{"formula": "zinc blende ZnS", "sg": "F-43m", "case": "S antisite on the Zn site (S_Zn), in the q = +2 charge state", "xc": "DFT-r2SCAN", "remark": "such values missed their lab check, which had only other elements", "initial-state S 2p core-level binding energy shift relative to the pristine crystal for an atom 0.8 Å from the defect center [eV]": 2.52, "initial-state S 2p core-level binding energy shift relative to the pristine crystal for an atom 1.5 Å from the defect center [eV]": 2.34, "initial-state S 2p core-level binding energy shift relative to the pristine crystal for an atom 2.9 Å from the defect center [eV]": 1.84, "sulfur 2p initial-state core-level shift (CLS) in binding energy with respect to the pristine crystal, for the one atom with the lower value among 2 inequivalent types 3.1 Å from the center of the defect [eV]": 0.33, "initial-state S 2p core-level binding energy shift relative to the pristine crystal for an atom 3.1 Å from the defect center (higher value of 2 inequivalent site types at that distance) [eV]": 0.84, "Zn 2p binding-energy shift from the defect-free crystal in the initial-state approximation (average of 2 atoms 3.6 Å from the defect center) [eV]": 1.30}